CaLaPdAu, (110) surface slab, ca. 10 Å thick, outermost gold exchanged for copper by DFT-PBEsol → density of electronic states g(E) within roughly 0.2 eV on either side of the Fermi level 0.802 states/eV per atom